Formula  System  Method  Remark  Enthalpy of reaction at 298 K [eV]
the reaction Pt(CH3)3Cp(g) + 16 N2O(g) → Pt(s) + 8 CO2(g) + 7 H2(g) + 16 N2(g)  -  ωB97M(2) with measured sublimation enthalpies  the same calculation in ωB97M-V missed its lab check  -48.37
reaction Ni(dmap)2(g) + 2/3 Si3H8(g) → NiSi2(s) + Hdmap(g) + CH3N(CH3)CH2C(CH3)O(g) + 8/3 H2(g)  Hdmap: 1-dimethylamino-2-propanol, dmap: 1-dimethylamino-2-propoxide  CCSD(T) with measured sublimation enthalpies and rev-vdW-DF2's formation energy of the solid  -  -1.11
the reaction RhCl(CO)2(g) + 2 Al(CH3)3(g) → RhAl(s) + Al(CH3)2Cl(g) + 2 CO(g) + 4 CH3(g)  -  ωB97M-V with measured sublimation enthalpies and rev-vdW-DF2's formation energy of the solid  this method missed its lab check  2.95
the reaction 5/3 AlH3(N(CH3)3)(g) + WCl5(g) → W(s) + 5/3 AlCl3(g) + 5/3 N(CH3)3(g) + 5/2 H2(g)  -  ωB97M(2) with measured sublimation enthalpies  the same calculation in ωB97M-V missed its lab check  -4.66
reaction Ti(N(CH3)2)2Cl2(g) + 2 SiH3N(CH3)2(g) → TiSi2(s) + 4 CH3NCH2(g) + 4 H2(g) + 2 HCl(g)  -  ωB97M-V with measured sublimation enthalpies and rev-vdW-DF2's formation energy of the solid  this method missed its lab check  5.86
the reaction Co(iPr-dad)2(g) + 3/2 Al(CH3)2Cl(g) → CoAl(s) + 1/2 AlCl3(g) + 13/6 CH3CHCH2(g) + 5/2 C2H4(g) + 4 HCN(g) + 7/2 CH4(g)  iPr-dad: 1,4-diisopropyl-1,4-diazabutadiene  ωB97M(2) with measured sublimation enthalpies and rev-vdW-DF2's formation energy of the solid  the same calculation in ωB97M-V missed its lab check  4.60
reaction Co(iPr-amd)2(g) + Si2Cl6(g) → CoSi2(s) + 6 C2H4(g) + 4 HCN(g) + 6 HCl(g)  iPr-amd: N,N'-diisopropylacetamidinate  ωB97M-V with measured sublimation enthalpies and rev-vdW-DF2's formation energy of the solid  this method missed its lab check  13.46
reaction 5 Sc(N(CH3)2)3(g) + 9/2 SiCl4(g) → Sc5Si3(s) + 11 CH3NCH2(g) + 3/2 SiCl2(g) + 4 HCN(g) + 4 CH4(g) + 15 HCl(g)  -  ωB97M-V with measured sublimation enthalpies and rev-vdW-DF2's formation energy of the solid  this method missed its lab check  26.52